Computed values

Calculations on MnIn2SnCl6 (R-3) with r2SCAN+U+rVV10 yield a V/N of 27.9 Å³ per atom. Calculations on BaCa4Au2 (P21/m) with DFT (r2SCAN) yield a ħω_p of 2.37 eV, a root mean square (RMS) electron velocity on the Fermi surface of 2.89 ×10⁵ m/s, a bulk resistivity × electron mean free path of 27.7 ×10⁻¹⁶ Ω m², a plasma frequency along the direction where it is lowest of 2.19 eV, a largest principal value of ωp of 2.54 eV and a ρ0λ along the best axis of 25.6 ×10⁻¹⁶ Ω m². With r2SCAN+rVV10, we obtain for NaH3 (C2/m) a mean Na Bader volume of 10.4 Å^3 and a mean H Bader volume of 13.9 Å^3. Calculations on TiV3Mo3 (P-1) with DFT (r2SCAN) yield a stiffness matrix element C44 of 67.6 GPa, a stiffness matrix element C55 of 80.9 GPa, a stiffness matrix element C66 of 72.6 GPa, a stiffness matrix element C14 of 6.5 GPa, a stiffness matrix element C15 of -3.0 GPa and a stiffness matrix element C16 of 1.3 GPa. With DFT (r2SCAN), we obtain for Sc2ReB6 (Pbam) a V/N of 9.7 Å³ per atom. Calculations on MgPtF6 (C2/m) with r2SCAN+rVV10 yield a cohesive energy including spin-orbit coupling of 4.00 eV per atom. Calculations on Y2Te3 (C2/c) with r2SCAN+rVV10 yield a calculated smallest direct gap including spin–orbit coupling (SOC) of 0.99 eV. Calculations on NaRaIrH6 (F-43m) with r2SCAN shifted to the HSE06 gap + SOC yield a long-wavelength index of refraction of 1.88, an ε_inf of 3.55, a n at 589 nm of 1.93, an Abbe coefficient of 30, a lowest photon energy with direct absorption coefficient α_dir ≥ 1 μm⁻¹ of 4.82 eV and a calculated absorption onset energy minus bandgap of 0.58 eV. With DFT (r2SCAN), we obtain for ScZr3N4 (Pm-3m) (remark: metallic, and in good metals electrons carry most of the heat) a Wiedemann–Franz estimate of κe at T = 300 K of 58 W/m-K, a B/G ratio of 1.49, a vl of 8.57 km s⁻¹, a transverse acoustic velocity of 5.10 km s⁻¹, a mean sound speed of 5.65 km s⁻¹, a ΘD of 737 K and a theoretical minimum κL of 2.0 W/m-K. With DFT (r2SCAN), we obtain for AcSeF (P63/mmc) a density of states effective mass for electrons of 0.39 mₑ, an effective DOS Nc (T = 300 K) of 6.1e+18 per cm³, a CB1–CB2 separation of 1.71 eV, a hole effective mass of 0.89 mₑ, a valence-band density-of-states effective mass of 0.95 mₑ and an effective valence band density of states (300 K) of 2.3e+19 per cm³. Calculations on YIrSi (Pnma) with DFT (r2SCAN) yield a stiffness matrix element C11 of 262 GPa, a stiffness matrix element C12 of 78.6 GPa, a stiffness matrix element C13 of 118 GPa, a stiffness matrix element C22 of 267 GPa, a stiffness matrix element C23 of 127 GPa and a stiffness matrix element C33 of 193 GPa. Calculations on TmPtSn (P-62m) with DFT (r2SCAN) yield a V/N of 21.0 Å³ per atom. With r2SCAN+rVV10, we obtain for C6H6N4O2 (P-1) a formation energy from the elements of -0.28 eV per atom. With r2SCAN + SOC, we obtain for KLiCdS2 (C2/m) a valence-band spin-splitting energy of 0.00 meV, a spin-splitting parameter α of the valence band of 0.00 eV Å, a conduction band spin-splitting energy of 0.00 meV and a conduction-band spin-splitting coefficient α of 0.00 eV Å. With DFT (r2SCAN), we obtain for Sc2CuAg3 (P4mm) (remark: metallic, and in good metals electrons carry most of the heat) a B/G ratio of 2.47, a vl of 4.57 km s⁻¹, a transverse acoustic velocity of 2.34 km s⁻¹, a mean sound speed of 2.62 km s⁻¹, a ΘD of 300 K and a theoretical minimum κL of 0.76 W/m-K. With DFT (r2SCAN), we obtain for BaSr2LaIn4 (R-3m) a V/N of 34.0 Å³ per atom. Calculations on K6Co2O7 (P21/c) with r2SCAN+U yield a calculated minimum direct band gap of 1.93 eV. With DFT (r2SCAN), we obtain for LaCo2Si2 (P4/nmm) a calculated electronic band gap of 0.00 eV. Calculations on Na2TlPbCl6 (R3) with r2SCAN+rVV10 yield a hull distance of 85 meV/atom, a cohesive energy per atom of 3.09 eV per atom, a volumetric mass density of 4.06 g/cc and a formation energy per atom including spin-orbit coupling of -1.484 eV per atom. Calculations on Nb6InSi (Pm-3) with DFT (r2SCAN) yield a Fermi-level DOS projected onto Nb 4d orbitals (per eV per Nb atom) of 1.43, a Fermi-level DOS projected onto In 5s orbitals (per eV per In atom) of 0.035, a Fermi-level DOS projected onto In 5p orbitals (per eV per In atom) of 0.48 and a Fermi-level DOS projected onto Si 3p orbitals (per eV per Si atom) of 0.37. Calculations on Y8P3Te4S (R-3m) with r2SCAN+rVV10 (remark: metallic, and in good metals electrons carry most of the heat) yield a B/G ratio of 1.55, a vl of 5.17 km s⁻¹, a transverse acoustic velocity of 3.05 km s⁻¹, a mean sound speed of 3.38 km s⁻¹, a ΘD of 342 K and a theoretical minimum κL of 0.72 W/m-K. With DFT (r2SCAN), we obtain for Zr4AuInC2 (P-6m2) a zirconium 4d occupation number per atom of 2.9, a band center ε_4d − EF of occupied Zr states of -2.54 eV, a gold 5d occupation number per atom of 9.6, a band center ε_5d − EF of occupied Au states of -4.78 eV, an indium 5s occupation number per atom of 1.2 and a band center ε_5s − EF of occupied In states of -5.21 eV. Calculations on Na4TlIn3O8 (R-3m) with DFT (r2SCAN) yield a VB1–VB2 splitting of 0.00 eV. With DFT (r2SCAN), we obtain for CaBi2InO6 (R3) a size of the In NMR quadrupolar coupling CQ of 89.4 MHz and a highest In NQR frequency of 14.9 MHz.